Computed values

- EuGeO₈P₂ (space group No. 12): r²SCAN opposite-spin valence band edge below the VBM 4.74 eV, absolute difference between majority- and minority-spin CBM energies 0.11 eV
- EuSeO3 (space group Pnma): r²SCAN opposite-spin valence band edge below the VBM 4.03 eV, absolute difference between majority- and minority-spin CBM energies 0.07 eV
- neptunium trihydride (space group No. 36): r²SCAN opposite-spin valence band edge below the VBM 0.05 eV, absolute difference between majority- and minority-spin CBM energies 0.03 eV
- F₇Na₃Nb (space group No. 8): r²SCAN opposite-spin valence band edge below the VBM 4.81 eV, absolute difference between majority- and minority-spin CBM energies 0.55 eV